| Formula | Space group | Case | Functional | Result |
|---|---|---|---|---|
| TlPuGeS4 | P-1, No. 2 | - | r²SCAN+rVV10 | convex hull distance ΔE_hull 3 meV per atom; cohesive energy (E_coh) 4.28 eV per atom; ρ_calc 6.10 g/cc; E_form (SOC) -1.041 eV per atom |
| Ir-Au-Zn compound IrAu2Zn3 | Cmmm, No. 65 | - | DFT-r2SCAN | minimum Ir–Zn interatomic distance 2.60 Å; minimum Au–Zn interatomic distance 2.66 Å |
| CsCrF4 | P-62m | - | r²SCAN+U | Pugh's ratio B/G 1.68; longitudinal sound velocity 3.94 km/s; transverse speed of sound 2.27 km/s; Debye sound velocity vD 2.53 km/s; characteristic Debye temperature Θ 291 K; glass limit of κ_lat 0.71 W/mK |
| Cu3(SeO3)2Cl2 | P-1 | - | DFT-r2SCAN | minimum Se–O interatomic distance 1.70 Å; minimum Cu–O interatomic distance 1.91 Å; minimum Cu–Cl interatomic distance 2.21 Å |
| CrPS | P213 | - | DFT-r2SCAN | Pugh's ratio B/G 1.45; longitudinal sound velocity 7.27 km/s; transverse speed of sound 4.36 km/s; Debye sound velocity vD 4.82 km/s; characteristic Debye temperature Θ 565 K; glass limit of κ_lat 1.4 W/mK |
| Ru3Rh5 | Pmm2 | - | DFT-r2SCAN | unscreened free-carrier plasma energy ħω_p 6.01 eV; smallest principal Drude plasma energy ħω_p 4.96 eV; lowest plasmon energy 9.94 eV; plasmonic figure of merit −ε′/ε″ at 633 nm 0.39; solar energy absorption of an opaque layer 23 %; fraction of daylight transmitted by a 10-nm-thick film 7 % |
| RaW(PO4)2 | C2/m | - | DFT-HSE06 | calculated bandgap energy 1.75 eV |
| BaSrTi2O6 (BST50) | P4/mmm, No. 123 | - | DFT-r2SCAN | average Bader volume per Ba atom 20.1 Å3; average Bader volume per Sr atom 15.5 Å3; average Bader volume per Ti atom 6.8 Å3; average Bader volume per O atom 12.3 Å3 |
| CaFe(SO4)2 | C2/m, No. 12 | - | r²SCAN+U | average Bader volume per Ca atom 12.3 Å3; average Bader volume per Fe atom 9.8 Å3; average Bader volume per S atom 3.3 Å3; average Bader volume per O atom 15.0 Å3 |
| SrNiIO6 | C2, No. 5 | - | DFT-r2SCAN | elastic constant C44 42.4 GPa; elastic constant C55 45.4 GPa; elastic constant C66 53.3 GPa; elastic constant C15 16.2 GPa; elastic constant C25 -20.6 GPa; elastic constant C35 -0.6 GPa |
| Sr-Pd-Cu compound Sr2PdCu2 | C2/c, No. 15 | - | DFT-r2SCAN | minimum Pd–Cu interatomic distance 2.61 Å; minimum Sr–Cu interatomic distance 3.04 Å |
| bismuth zinc indium sulfide BiZnInS4 | Imma, No. 74 | - | DFT-r2SCAN | pressure coefficient of the band gap dE_g/dP 18.3 meV/GPa; calculated change in band gap per unit volumetric strain -1.29 eV; calculated volume deformation potential of the minimum direct band gap -3.30 eV; B 70.3 GPa |
| scandium cobalt tin boride Sc2Co5SnB2 | P4/mbm, No. 127 | - | DFT-r2SCAN | Fermi-level DOS projected onto Sc 3d orbitals (per eV per Sc atom) 0.20; Fermi-level DOS projected onto Co 3d orbitals (per eV per Co atom) 0.33; Fermi-level DOS projected onto Sn 5s orbitals (per eV per Sn atom) 0.016; Fermi-level DOS projected onto Sn 5p orbitals (per eV per Sn atom) 0.12; Fermi-level DOS projected onto B 2p orbitals (per eV per B atom) 0.088 |
| Ir-In-Ga compound Ir2In2Ga | Immm, No. 71 | - | DFT-r2SCAN | elastic constant C11 253 GPa; elastic constant C12 127 GPa; elastic constant C13 122 GPa; elastic constant C22 331 GPa; elastic constant C23 98.3 GPa; elastic constant C33 189 GPa |
| Y-Sc-Pd-Ga compound YScPd2Ga2 | P-3m1, No. 164 | - | DFT-r2SCAN | cell volume per atom 18.6 Å³ per atom |
| AcScGeO5 | C2/c | - | DFT-HSE06 | calculated bandgap energy 5.34 eV |
| Sr-Mg-Ga-Al compound Sr2MgGa4Al3 | P-4m2, No. 115 | - | DFT-r2SCAN | R(450 nm) 59 %; R(550 nm) 61 %; R(633 nm) 54 %; R(650 nm) 52 % |
| Pt-Cu-Sn compound Pt3CuSn | C2/c, No. 15 | 119Sn Mössbauer spectrum | DFT-r2SCAN | isomer shift (IS) at the Sn site relative to CaSnO3 or SnO2 1.20 mm/s; electric quadrupole splitting at the tin nucleus 0.50 mm/s; EFG tensor eigenvalue Vzz for Sn -5.89 ×10²¹ V/m²; asymmetry parameter η of the Sn EFG tensor 0.35 |
| Ti-V-Pd compound Ti2VPd | P4/mmm, No. 123 | - | DFT-r2SCAN | incompressibility 140 GPa |
| SbTeSe | C2/m | - | r²SCAN+rVV10 | Pugh's ratio B/G 1.96; longitudinal sound velocity 2.71 km/s; transverse speed of sound 1.50 km/s; Debye sound velocity vD 1.67 km/s; characteristic Debye temperature Θ 159 K; glass limit of κ_lat 0.33 W/mK |
| BaTiSe3 (barium titanium selenide) | C2221, No. 20 | - | r²SCAN+rVV10 | wavelength at the reflectance minimum 460 nm; reflectance at the dip 30 % |
| copper cadmium oxide Cu2CdO3 | Pmmn, No. 59 | - | DFT-r2SCAN | conduction-band effective mass 2.50 mₑ |
| barium europium silicide Ba2Eu3Si7 | P-62m, No. 189 | - | DFT-r2SCAN | magnetization M 0.00 μB per atom |
| Sr-Ca compound Sr3Ca5 | R-3m, No. 166 | - | DFT-r2SCAN | normalized volume derivative of the magnetic moment, (V/M)(dM/dV) 0.36; B 15.0 GPa |